single adsorbed Cu atom on Cu(100) surface-alloyed with Mg to 25% of the top layer; transition-state theory on PBEsol with r2SCAN+rVV10's prefactor (remark: not checked against measurements; the adatom is metastable, as it's lower once it enters or rearranges the surface; the added element's arrangement is assumed); hopping rate per path in the easiest direction at 25 °C: 630 s⁻¹; hopping rate per path in the easiest direction at 100 °C: 68000 s⁻¹; hopping rate per path in the easiest direction at 250 °C: 1.4e+07 s⁻¹; hopping rate per path in the easiest direction at 400 °C: 2.7e+08 s⁻¹
a single Pd adatom on two layers of pseudomorphic Pd on Ru(0001); transition-state theory on RPBE with r2SCAN+rVV10's prefactor (remark: not checked against measurements; the added element's arrangement is assumed); hopping rate per path in the easiest direction at 25 °C: 5e+10 s⁻¹
single Pd adatom on a monolayer of Pd adopting the in-plane lattice of Mo(110); transition-state theory on r2SCAN+rVV10 (remark: not checked against measurements; the added element's arrangement is assumed); hopping rate per path in the easiest direction at 25 °C: 2.8e+06 s⁻¹; hopping rate per path in the easiest direction at 100 °C: 4.2e+07 s⁻¹; hopping rate per path in the easiest direction at 250 °C: 9.1e+08 s⁻¹; hopping rate per path in the easiest direction at 400 °C: 5e+09 s⁻¹